Calculations on the reaction O-SiMe3* + ZrCl4 → O-ZrCl3* + SiMe3Cl (inhibitor's displacement; following O-H* + SiMe3(NMe2) → O-SiMe3* + HNMe2; the grafted Si is bonded to one O of the surface) on OH-terminated α-cristobalite SiO₂(101), 4.9 single SiOH/nm² (1.63 nm² surface cell) with RPBE//r2SCAN+rVV10 (remark: not checked against measurements; a higher saddle may lie on the way) yield an activation barrier (from the adsorbed state) of 2.01 eV, a transition-state energy (relative to the separated reactants) of 2.57 eV, a reverse barrier (from the adsorbed products) of 1.87 eV and an overall barrier (largest rise from any state to a later one, desorption included) of 2.57 eV.
Calculations on the reaction PH3(g) + H* → PH2* + H2(g) (exchange with a surface group; the two bonds swap partners) at a surface Si atom on hydrogen-covered silicon (001)-2×1 surface with its in-plane lattice parameter changed by −3.0% (2.22 nm² surface cell) with rev-vdW-DF2//r2SCAN+rVV10 (remark: not checked against measurements) yield an activation barrier (from the adsorbed state) of 2.01 eV, a transition-state energy (relative to the separated reactants) of 1.85 eV, a reverse barrier (from the adsorbed products) of 2.17 eV and an overall barrier (largest rise from any state to a later one, desorption included) of 2.01 eV.